Simulation summary

Formula	Space group	System	Functional	Remark	Substitution energy [eV]
SrAl4	I4/mmm	Ba substituting for Sr, 1 in 5	AM05	doubtful: it includes the strain energy of another functional's geometry	-0.14
AlBN2	P-4m2	In substituting for Al, 1 in 8	DFT-r2SCAN	doubtful	4.93
orthorhombic Al2InAs3	C222	substitutional P impurity at the As site (next to 3 Al and 1 In), 1/12 substitution	WC	doubtful: it includes the strain energy of another functional's geometry	-0.17
Be3CuO4	Amm2	Cl substituting for O (next to 4 Be), 1 in 16	DFT-PBE	-	1.81